MoTaW₆ (Cmmm), neutral tantalum vacancy, supercell size: 32 atoms
functional: HSE06
electronic DOS in a window of about ±0.4 eV centered on the Fermi energy: 0.361 states/eV per atom

NaAg3TiTe4 (P-43m), Mg substituting for Ag, 1 in 12
functional: r²SCAN+rVV10
total spin moment per cell: 1 Bohr magnetons
maximum local spin moment: 0.539 Bohr magnetons